Calculated properties

compound & case & functional & remark & result \\
\hline
amorphous indium gallium zinc oxide with an atomic ratio of In:Ga:Zn = 3:1:1 & In atom (with a share of the trapped electrons; neighbours O at 2.09, 2.10 and 2.11 Å; nearest metal In at 2.74 Å; 1.82 Å from the defect) at an O vacancy (charge 0; the missing O was bonded to 3 In and 1 Zn; nearest metals In at 1.8 Å, In at 2.1 Å, Zn at 2.4 Å, In at 2.4 Å and Ga at 2.9 Å) & r2SCAN meta-GGA & such values missed their lab check, which had only other elements; a learned potential made the glass & ¹¹⁵In NQCC (C_Q) -198 MHz; quadrupolar asymmetry parameter ηQ 0.58 \\
a-InZnO (In:Zn = 5:1) & In atom (bonded to 6 O; 3.35 Å from the defect) at an O vacancy holding two H (charge 0; as two H on metals; the missing O was bonded to 3 In; nearest metals In at 2.0 Å, In at 2.3 Å, In at 2.5 Å, Zn at 2.9 Å and In at 3.4 Å) & LAK on r2SCAN geometries & such values missed their lab check, which had only other elements; a learned potential made the glass & ¹¹⁵In NQCC (C_Q) -157 MHz \\
amorphous In-Ga-Zn oxide (In:Ga:Zn = 2:1:1) & In atom (bonded to 6 O; 3.90 Å from the defect) at two interstitial H from a split H2 (charge 0; as one H on metal and a hydroxyl; the metals nearest to either H are In at 1.7 Å, Zn at 2.5 Å, Ga at 2.6 Å, In at 2.6 Å and Ga at 3.0 Å) & LAK on r2SCAN geometries & such values missed their lab check, which had only other elements; a learned potential made the glass; the structure isn't a minimum in HSE06 & ¹¹⁵In NQCC (C_Q) -112 MHz \\
a-InGaO (In:Ga = 2:1) & In atom (bonded to 5 O at 2.04 to 2.31 Å), defect-free, quenched sample 3 & HSE06 on r2SCAN geometries & such values missed their lab check, which had only other elements; a learned potential made the glass & ¹¹⁵In NQCC (C_Q) 189 MHz \\
a-InZnO (In:Zn = 2:1) & In atom (with a share of the trapped electrons; neighbours O at 2.10, 2.15, 2.21 and 2.58 Å; H at 2.30 Å; nearest metal In at 2.87 Å; 1.75 Å from the defect) at an O vacancy holding one H (charge -1; as H on metal; the missing O was bonded to 3 In; nearest metals In at 1.8 Å, In at 2.1 Å, In at 2.7 Å, In at 3.5 Å and In at 3.6 Å) & HSE06 on r2SCAN geometries & such values missed their lab check, which had only other elements; a learned potential made the glass; it may ionize in a larger cell; metals trap two of the electrons, and in HSE06 such forms are almost never as stable as charge +1 & ¹¹⁵In NQCC (C_Q) -236 MHz; quadrupolar asymmetry parameter ηQ 0.52 \\
amorphous In2O3 & In atom (bonded to 4 O and 1 H; to 5 O without the defect; 2.08 Å from the defect) at an O vacancy holding one H (charge +1; as H on metal; the missing O was bonded to 4 In; nearest metals In at 2.2 Å, In at 2.3 Å, In at 2.3 Å, In at 2.6 Å and In at 3.9 Å) & LAK on r2SCAN geometries & such values missed their lab check, which had only other elements; a learned potential made the glass & ¹¹⁵In NQCC (C_Q) -246 MHz \\
amorphous indium gallium zinc oxide with an atomic ratio of In:Ga:Zn = 3:2:1 & In atom (bonded to 5 O; to 6 O without the defect; 3.87 Å from the defect) at interstitial H (charge +1; as a hydroxyl; nearest metals Ga at 2.4 Å, In at 2.6 Å, Ga at 2.7 Å, Ga at 3.1 Å and Ga at 3.2 Å) & HSE06 on r2SCAN geometries & such values missed their lab check, which had only other elements; a learned potential made the glass; includes a lasting rearrangement of the glass & ¹¹⁵In NQCC (C_Q) -223 MHz \\
amorphous In-Ga oxide (In:Ga = 1:1) & In atom (with a share of the trapped electrons; neighbours O at 2.07, 2.14, 2.15 and 2.61 Å; nearest metal Ga at 2.65 Å; 1.69 Å from the defect) at an O vacancy with one H 3.2 Å away (charge -1; as H on metal; the missing O was bonded to 1 In and 2 Ga; the metals nearest to the vacant site are In at 1.7 Å, Ga at 1.7 Å, Ga at 2.2 Å, Ga at 2.6 Å and Ga at 3.5 Å) & HSE06 on r2SCAN geometries & such values missed their lab check, which had only other elements; a learned potential made the glass; metals trap two of the electrons, and in HSE06 such forms are almost never as stable as charge +1; includes a lasting rearrangement of the glass & ¹¹⁵In NQCC (C_Q) -247 MHz; quadrupolar asymmetry parameter ηQ 0.35 \\